Simulation summary

formula	system	theory	remark	bulk-to-segregation-site energy difference for the solute, substitutional in bulk CuAl2 as reference (negative = exothermic segregation) [eV]
Sn-for-Al substitution at the (211) twin boundary in θ-CuAl2	on an Al site at a distance of 0.7 Å from the grain boundary plane, 1 solute atom per 0.74 nm² of boundary	r²SCAN	not checked against measurements	0.01